Calculated properties

Task: estimate the r2SCAN+rVV10 result for Rb$_{2}$BaSi$_{2}$Te$_{2}$O$_{12}$ [R$\bar{3}$].
Answer: mean atomic volume 14 Å³/atom

Task: estimate the DFT-r2SCAN result for Ba2Nb4O7 [I4/mmm].
Answer: mean atomic volume 16 Å³/atom

Q: What does DFT-r2SCAN give for a W$_{4}$C$_{3}$O$_{2}$(11$\bar{2}$0) slab [R$\bar{3}$m]?
A: The surface energy σ is 3.6 J m-2.

Q: What does DFT-r2SCAN give for T′-Nd$_{2}$CuO$_{4}$?
A: The K$_{0}$ is 150 GPa.

Q: What does DFT-r2SCAN give for Ba3Ca4H12Br2 [P-6]?
A: The crystal density is 3.58 g/cm3, the E$_{compound}$ − E$_{competing}$ phases is 78 meV per atom and the cohesive energy is 3.03 eV/atom.

Task: estimate the DFT-r2SCAN result for an Y$_{9}$Co$_{8}$Al$_{7}$(10$\bar{2}$) slab [Pm].
Answer: surface energy σ 1.2 J m-2

Q: What does DFT-r2SCAN give for As$_{2}$O$_{5}$ [C2/c]?
A: The crystal density is 4.75 g/cm3, the E$_{compound}$ − E$_{competing}$ phases is 31 meV per atom and the cohesive energy is 4.03 eV/atom.
Experimentally, As2O5 (P212121) has a cohesive energy of 4.32 eV per atom. Experimentally, As2O5 (phase not stated) has a density of 4.32 g/cm³ (amorphous powder).

Q: What does r2SCAN+D4 give for ZnMo$_{6}$S$_{14}$Cl$_{10}$ [R3m]?
A: The enthalpy of formation is -0.9 eV/atom.